| formula | space group | method | calculated smallest direct band-gap energy E$_{g}$,dir [eV] |
|---|---|---|---|
| Sn(NH$_{3}$)$_{2}$Br$_{2}$ | Imm2 | hybrid DFT (HSE06) | 2.92 |